First-principles data

Crystal  System  Method  Remark  d(La-S) of the new bond, product [Å]
hydroxylated (0001) slab of hexagonal La2O3 bearing 10.0 OH per square nanometer of surface  reaction OH* + H2S → SH* + H2O (surface group's replacement), in-plane supercell area 1.20 nm²  r2SCAN+rVV10  the product isn't quite the equation's  3.09